Computed values

compound; space group; theory; result
Al₁₆Co₃La₄; P4/mmm, No. 123; DFT (r2SCAN); average interband dielectric loss factor ε″ over the 800–2500 nm band 34
InMg₃Ba₄; P4/mmm, No. 123; DFT (r2SCAN); "wavelength of the dip in R(λ) 690 nm; reflectance at the dip 49 %"
MgLiAs; F4̄3m, No. 216; DFT (r2SCAN); "average QTAIM atomic volume of Li 3.7 Å3; average QTAIM atomic volume of Mg 7.0 Å3; average QTAIM atomic volume of As 47.8 Å3"
Pd2PtSn2; Cmc21; DFT (r2SCAN); calculated fundamental gap including spin–orbit effects 0.00 eV
Ni₆CoZr₂; C2/m, No. 12; DFT (r2SCAN); "volume dependence of the magnetic moment, ∂ln m/∂ln V 2.32; bulk modulus (K) 187 GPa"
MoInCaF₆; P3̄1c, No. 163; r²SCAN+U; magnetization M 0.33 Bohr magnetons per atom
Fe₇Hf₄Ge₆; Im3̄m, No. 229; DFT (r2SCAN); "Ge 4p electron count per atom (filled states) 3.1; occupied Ge 4p band centre relative to EF -3.63 eV"
Zn₃La₃Ge₂; Cmcm, No. 63; DFT (r2SCAN); "CIELAB lightness L* 74; CIELAB a* 0.00; colour coordinate b* 2; CIELAB chroma C* 2"
tin(II) phenylphosphonate; Cc, No. 9; r²SCAN+rVV10; "C 2p electron count per atom (filled states) 2.9; VBM-referenced center of mass of the occupied C 2p partial DOS -4.28 eV; P 3p electron count per atom (filled states) 1.3; VBM-referenced center of mass of the occupied P 3p partial DOS -5.66 eV; O 2p electron count per atom (filled states) 5.0; VBM-referenced center of mass of the occupied O 2p partial DOS -3.41 eV"
CrAl₁₈Y₉Ca₃SiO₄₈; P1, No. 1; hybrid DFT (HSE06); calculated Eg 1.86 eV
AlAu₅Pd₆; Cmmm, No. 65; DFT (r2SCAN); "real dielectric function ε1(633 nm) -8.4; ε″(633 nm) 18"
Zr4In3; P6/mmm; DFT (r2SCAN); "hyperbolic bandwidth 0.00 eV; average interband dielectric loss factor ε″ over the 800–2500 nm band 39"
Au₂La₆O; P2₁/c, No. 14; DFT (r2SCAN); "La 5d electron count per atom (filled states) 2.1; occupied La 5d band centre relative to EF -1.51 eV; La 4f electron count per atom (filled states) 0.1; occupied La 4f band centre relative to EF -1.85 eV; Au 5d electron count per atom (filled states) 9.4; occupied Au 5d band centre relative to EF -5.13 eV"
Li3SmBi2S6; C2/m; DFT (r2SCAN); "effective mass of holes at 11° to the a-axis 0.25 m_0; hole effective mass at 11° from the normal to the ab plane 0.92 m_0; mh* along b 1.2 m_0"
InMgCaBa; F4̄3m, No. 216; DFT (r2SCAN); "closest Ba–In contact distance 3.55 Å; closest Ba–Mg contact distance 3.55 Å; closest Ca–Mg contact distance 3.55 Å"
Mg₂CaTeO₆; R3, No. 146; DFT (r2SCAN); "modulus of rigidity 71.5 GPa; modulus of elasticity 182 GPa; Poisson ratio 0.27; ρ 4.45 g/cm³; bulk modulus (K) 134 GPa; Ranganathan–Ostoja-Starzewski anisotropy index 0.28"